Simulation summary

When La2Al3Si in Pmm2 is calculated with GGA-PBEsol, the heat of formation is -0.57 eV atom⁻¹. We ran SevenNet-l3i5 (machine-learned potential) on Ba2Sc2P2C in I4/mmm, tetragonal (remark: doubtful: it relaxed to a cell whose proportions differ from the given one's by over 8%) and found that its volume per atom is 26.7 Å³/atom.